First-principles data

formula; system; method; remark; ¹⁷O quadrupole coupling constant (C_Q) [MHz]; electric-field-gradient (EFG) asymmetry η
amorphous InGaZnO4 (cooled at 3 K/ps); O atom (bonded to 2 In and 2 Zn at 1.90 to 2.21 Å), defect-free, quenched sample 7; r²SCAN; "such values missed their lab check; a learned potential made the glass"; -2.79; 0.26